PET-MAD-S 1.6 (machine-learned potential) predicts that tetragonal Pb5GeSe3S3 in P4/mmm (with the lattice vectors of Pb5SnSe3S3) has an elastic constant C44 of 8.56 GPa, a Poisson's ratio (Hill average) of 0.310, a longitudinal speed of sound in a polycrystal of 3.222 km/s, a transverse speed of sound in a polycrystal of 1.691 km/s and an elastic Debye temperature of 185.7 K.
MACE-MPA-0 (machine-learned potential) gives Pb3GeSn2 in P3m1 an elastic constant C44 of 8.13 GPa, a Poisson's ratio (Hill average) of 0.369, a longitudinal speed of sound in a polycrystal of 2.449 km/s, a transverse speed of sound in a polycrystal of 1.115 km/s and an elastic Debye temperature of 112.4 K.